First-principles data

Q: What does HSEsol give for SnGe₂Si₄ (space group Imm2)?
A: The calculated largest spacing between adjacent energy levels near the Fermi level is 0.529 eV and the calculated energy gap between occupied and unoccupied states is 0.529 eV.

Q: What does HSE give for Mg-site Cu (Cu_Mg) in BaMgSi (space group Pnma) (1 out of 8)?
A: The calculated largest spacing between adjacent energy levels near the Fermi level is 0.236 eV and the calculated energy gap between occupied and unoccupied states is 0.000 eV.